Calculated properties

## methyl-functionalized amorphous SiO2 (model of SiOCH) with 2.8 Si-CH3/nm² and 1.4 OH/nm², 1,3-dimethylimidazol-2-ylidene adsorbed, 1.45 nm² surface unit cell
transition-state theory on ωB97M-V//r2SCAN+rVV10 results
remark: not checked against measurements; one patch of a glass that a learned potential made; the slab may have a lower form
Arrhenius activation energy for molecular desorption (250 °C): 1.06 eV
log10 of the first-order rate constant for molecular desorption in s⁻¹ at 150 °C: 4.6
log10 of the first-order rate constant for molecular desorption in s⁻¹ at 250 °C: 7.1
log10 of the first-order rate constant for molecular desorption in s⁻¹ at 350 °C: 8.7
log10 of the first-order rate constant for molecular desorption in s⁻¹ at 450 °C: 9.8

## amorphous Si3N4 with 4.3 NH2 and 4.3 NH per nm², MoO2Cl2 adsorbed on a full inhibitor layer of pinacolborane (bound by HBpin + H* → BC6H12O2* + H2; 1.7 per nm²), 1.16 nm² cell
transition-state theory on r2SCAN+rVV10 results
remark: not checked against measurements; one patch of a glass that a learned potential made; the slab has a lower form; with estimated vibrations
Arrhenius activation energy for molecular desorption (400 °C): 0.88 eV
log10(A_des / s⁻¹) for molecular desorption at 400 °C: 18.3
log10 of the first-order rate constant for molecular desorption in s⁻¹ at 250 °C: 9.8
log10 of the first-order rate constant for molecular desorption in s⁻¹ at 400 °C: 11.7
log10 of the first-order rate constant for molecular desorption in s⁻¹ at 550 °C: 12.9